Calculated properties

## Ta4VC5 (R-3m), Mo_{Ta} defect (site 2 of 2), 1 out of 16
r2SCAN+SOC results
remark: doubtful: the cells may differ in a second way, such as a distortion that only some of them made, so their differences needn't come from the stated change
electronic DOS in a window of about ±0.4 eV centered on the Fermi energy: 0.333 states/eV per atom

## TaV2N3 (P-6m2), O_{N} defect (next to 6 V), 8.33% O-doped
WC results
electronic DOS in a window of about ±0.4 eV centered on the Fermi energy: 0.160 states/eV per atom